DFT results

## hexagonal intermetallic Co3Ni (P-6m2, no. 187)
r²SCAN results
remark: doubtful: it includes the strain energy of another functional's geometry
E − E(P2/m): 1.36 meV atom⁻¹